{"compound": "Sr3CaMnO6", "space_group": "R-3c", "method": "r2SCAN+U", "magnetization M [μB per atom]": 0.00}